Simulation summary

According to r²SCAN+rVV10, PtSbTe [Pmn21] has a mean imaginary dielectric constant ε₂ due to interband transitions at wavelengths of 800 to 2500 nm of 21.

According to r²SCAN, Pt6AuZn [P4/mmm] has a Pt 5d PDOS per atom integrated over occupied states of 9.0, a DOS-weighted average of E − E_F over occupied Pt 5d states of -3.24 eV, an Au 5d PDOS per atom integrated over occupied states of 9.7, a DOS-weighted average of E − E_F over occupied Au 5d states of -4.49 eV, a Zn 3d PDOS per atom integrated over occupied states of 10 and a DOS-weighted average of E − E_F over occupied Zn 3d states of -7.21 eV.

At the r²SCAN level, rhombohedral Au2PdIrBa6 [R3] (remark: metallic, and in good metals electrons carry most of the heat) shows a B/G ratio of 2.66, a v_l of 2.43 km s⁻¹, a transverse elastic wave velocity v_t of 1.22 km s⁻¹, a mean sound speed of 1.36 km s⁻¹, a T_D of 118 K and a κ_L,min of 0.23 W/(m K).

At the r²SCAN level, monoclinic Ga5Ag2Mg5 [C2/m] shows an average net Bader charge per Mg atom of 1.53 e, an average net Bader charge per Ag atom of -1.21 e and an average net Bader charge per Ga atom of -1.05 e.